DFT results

Crystal; Symmetry; System; expt.; Method; Calculated E_gap [eV]
zinc-blende GaBi; F-43m; -; -; PBEsol+D3; 0.0
matlockite-type BiOCl; -; at 2 GPa; BiOCl (P4/nmm) at ambient pressure: band gap 3.3 eV; GW (G0W0 from PBE); 3.6